First-principles data

With GGA-PBE, we obtain for AlSi<sub>2</sub>TaO<sub>8</sub> in I-4m2 (cell parameters taken from ScSi<sub>2</sub>TaO<sub>8</sub>) a calculated smallest direct gap of 3.878 eV. With GGA-PBEsol, we obtain for a sheet of Sb4Se3Te3 (+4.5% biaxial strain in its plane) a calculated smallest direct gap of 0.796 eV. With HSE06@PBE, we obtain for ordered Hf<sub>0.5</sub>Zr<sub>0.5</sub>O<sub>2</sub> in P-4m2 (+1.5% biaxial strain in (001), no Poisson relaxation) a calculated smallest direct gap of 6.166 eV. Calculations on cubic Rb<sub>3</sub>Bi with HSEsol yield a calculated smallest direct gap of 0.604 eV.